Simulation summary

Within HSE06-D3(BJ)//r2SCAN+rVV10 with a CCSD(T) cluster correction, the etch step (*Ge)2(*GeH)Ge• + HCl(g) → (*Ge)2(*GeH)GeCl + H(g) (the dangling bond taking Cl from HCl) on hydrogen-passivated Ge(100)-2×1 surface with one hydrogen atom on each dimer atom (1.28 nm² cell) (remark: not checked against measurements) is found to have an energy of adsorption before reaction (negative = favourable) of -0.21 eV, a net energy change from isolated reactants to isolated products of 0.81 eV, a reaction energy ΔEr (free reactants to adsorbed products, desorption excluded) of 0.84 eV and an E_des of the gaseous product of -0.04 eV. Within ωB97M-V//r2SCAN+rVV10, the reaction H(g) + CH3* → CH2* + H2(g) (abstraction by a radical) at a surface C atom on (110) surface of diamond covered with hydrogen except at the reaction site (a neighbouring C bears H, 1.07 nm² cell) (remark: not checked against measurements) is found to have a ΔE_ads before reaction (negative if bound) of 0.06 eV, an E(separated products) − E(separated reactants) of -0.38 eV, an E(adsorbed products) − E(separated reactants), before desorption of -0.45 eV and a desorption energy of the volatile product of 0.07 eV.